First-principles data

Crystal	Space group	Case	Method	Result
rhombohedral ZnSiN2 (zinc silicon nitride)	R3m, no. 160	(11-20) slab, 9.1 Å thick layer	HSE06@PBE	theoretical lowest direct band-gap energy E_dir 2.581 eV
SnGe2SeTe2	P3m1	(11-20) surface, 8.4 Å film	GGA-PBE	electron affinity (EA) 4.06 eV